Calculated properties

With PBEsol on r2SCAN geometries, we obtain for Os solute in Ir (iridium) [Fm-3m, #225] (remark: the same calculation in r2SCAN missed its lab check on differences between solutes) an equilibrium activation energy of diffusion by vacancies, from its most stable site of 5.20 eV.
With r²SCAN, we obtain for La solute in Hf (hafnium) [P6<sub>3</sub>/mmc, #194] (remark: this method missed its lab check on differences between solutes) an equilibrium activation energy of diffusion by vacancies, from its most stable site of 3.19 eV.
With PBEsol on r2SCAN geometries, we obtain for dissolved Sb in Ta [Im-3m] (remark: the same calculation in r2SCAN missed its lab check on differences between solutes) an equilibrium activation energy of diffusion by vacancies, from its most stable site of 3.78 eV.
Calculations on Pt solute in Re (rhenium) [P6<sub>3</sub>/mmc, #194] with RPBE on r2SCAN geometries (remark: the same calculation in r2SCAN missed its lab check on differences between solutes) yield an equilibrium activation energy of diffusion by vacancies, from its most stable site of 5.08 eV.
With PBEsol on r2SCAN geometries, we obtain for dissolved Cd in Ag [Fm-3m] (remark: the same calculation in r2SCAN missed its lab check on differences between solutes) an equilibrium activation energy of diffusion by vacancies, from its most stable site of 1.69 eV.
With r²SCAN, we obtain for dissolved Ru in Al [Fm-3m] (remark: this method missed its lab check on differences between solutes) an equilibrium activation energy of diffusion by vacancies, from its most stable site of 2.86 eV.
With optB86b-vdW on r2SCAN geometries, we obtain for Cr solute in Au (gold) [Fm-3m, #225] (remark: the same calculation in r2SCAN missed its lab check on differences between solutes) an equilibrium activation energy of diffusion by vacancies, from its most stable site of 1.52 eV.
With RPBE on r2SCAN geometries, we obtain for Ca solute in Ru (ruthenium) [P6<sub>3</sub>/mmc, #194] (remark: the same calculation in r2SCAN missed its lab check on differences between solutes) an equilibrium activation energy of diffusion by vacancies, from its most stable site of 3.94 eV.
With RPBE on r2SCAN geometries, we obtain for Be solute in Mo (molybdenum) [Im-3m, #229] (remark: the same calculation in r2SCAN missed its lab check on differences between solutes) an equilibrium activation energy of diffusion by vacancies, from its most stable site of 3.95 eV.
With PBEsol on r2SCAN geometries, we obtain for Pd solute in Os (osmium) [P6<sub>3</sub>/mmc, #194] (remark: the same calculation in r2SCAN missed its lab check on differences between solutes) an equilibrium activation energy of diffusion by vacancies, from its most stable site of 6.35 eV.
Calculations on Na solute in Ti (titanium) [P6<sub>3</sub>/mmc, #194] with optB86b-vdW on r2SCAN geometries (remark: the same calculation in r2SCAN missed its lab check on differences between solutes; this route is in doubt) yield an equilibrium activation energy of diffusion by vacancies, from its most stable site of 2.51 eV.